Computed values

| Compound | Space group | Method | Hyperbolic window width [eV] | Average interband ε₂ between 800 and 2500 nm |
|---|---|---|---|---|
| SrAg2Al | Pnma | r2SCAN meta-GGA | 0.00 | 40 |
| ErZn3 | Pnma | r2SCAN meta-GGA | 0.00 | 39 |